Simulation summary

Crystal  Space group  Case  Functional  Result
rhombohedral PbHgO2  R-3m  -  optB86b-vdW  net magnetic moment 0.0 μB/atom
orthorhombic LuMnFe2Be2  Cmmm  -  PBEsol  phonon-limited resistivity at 300 K along the best direction 22.93 μΩ cm; mean spin polarisation of a current that phonons alone scatter 24 %; size of the mean spin polarisation of a current that phonons alone scatter 24 %; largest spin polarisation along any direction of a current that phonons alone scatter 75 %
Pt3CuAl8  I4/mmm  -  r2SCAN, from the optical spectrum  plasma energy of the free electrons 7.24 eV
YBi2O4Cl  P4/mmm  -  LDA  formation energy -2.3 eV/atom
tetragonal ScZr2Sn  P4/mmm  -  linear response in PBEsol  electron-phonon coupling λ 0.90
orthorhombic Rb2PtP2  Cmcm  temperature: 300  r²SCAN  share of the heat-carrying phonons' scattering that is by four-phonon collisions at 300 K by the Boltzmann equation in r2SCAN 22 %; free path beyond which half of the heat is carried at 300 K by the Boltzmann equation in r2SCAN 6.1 nm
cubic RbBaP  F-43m  -  r2SCAN+rVV10  density-of-states mass of the electrons 0.42 mₑ; electron mass in the lightest direction 0.43 mₑ; electron mass in the heaviest direction 0.43 mₑ; electrons' distance to the next band at their edge 1.18 eV; density-of-states mass of the holes 7.23 mₑ; hole mass in the lightest direction 1.64 mₑ
rhombohedral BaZr2SnO6  R3m  -  HSE06  calculated band gap 3.9 eV
orthorhombic Li5Pb6  Immm  -  PBE  formation energy -0.2 eV/atom
tetragonal NaCu2Ge2  I4/mmm  -  r²SCAN  net magnetic moment 0.0 μB/atom
hexagonal radium carbonate  P63mc  -  r²SCAN  density 5.79 g/cm³; energy above competing phases 13 meV/atom; cohesive energy 5.89 eV/atom
hexagonal MgTi4C2S  P63/mmc  -  r²SCAN  formation energy -1.0 eV/atom